compound; symmetry; system; theory; τ_4ph⁻¹/τ_tot⁻¹ for heat-carrying modes (r2SCAN-BTE, T = 300 K) [%]; mean free path above which phonons carry half of the heat at 300 K (Boltzmann transport, r²SCAN) [nm]
SrTeO3; C2/m; temperature: 300; r2SCAN; 16.1; 24.7